Calculated properties

CHGNet 0.3.0 (machine-learned potential) gives T′-lanthanum cuprate (-2.25% biaxial strain in the (100) plane, other dimensions held) a lowest q = 0 optical phonon frequency ν$_{opt}$ (minus sign if imaginary) of 106.9 cm⁻¹.